Calculated properties

At the rVV10 level, Nb substituting for Bi (site 2 of 2) in GeBi4Te7 (P-3m1) (1 in 12) shows a substitution energy of 0.7 eV. According to PBEsol, a (101)-oriented surface of ScMo2Al4 (I4/mmm) (12.3 Å thin film) has a density of states within about 0.2 eV of the Fermi level of 0.510 states/eV per atom. According to PBEsol, the (11-20) surface of SnGe4S2Te3 (R3m) (4.1 Å film) has an electron affinity of 3.9 eV. According to CAM-B3LYP, La3AgSiSe7 (P63) has a theoretical widest gap near the Fermi level of 5.395 eV and a theoretical gap between filled and empty levels of 5.395 eV.